{"compound": "Cu(111) (clean surface)", "system": "pinacolborane adsorbed, cell footprint 0.88 nm²", "method": "r2SCAN+rVV10", "minimum interatomic distance between O of the adsorbed molecule and Cu of the substrate surface [Å]": 2.27, "total Bader charge of the adsorbed molecule [e]": -0.03}
{"compound": "Cu native-oxide surrogate, Cu2O(100) with 5.6 bridging OH per square nanometer", "system": "RuO4 adsorbed, cell footprint 1.43 nm²", "method": "r2SCAN+rVV10", "remark": "an electron probably moves on adsorption", "minimum interatomic distance between O of the adsorbed molecule and Cu of the substrate surface [Å]": 1.99, "minimum interatomic distance between O of the adsorbed molecule and H of the substrate surface [Å]": 1.84, "max. Δd/d_0 of the molecule's Ru-O bonds on adsorption [%]": 7, "total Bader charge of the adsorbed molecule [e]": -1.41}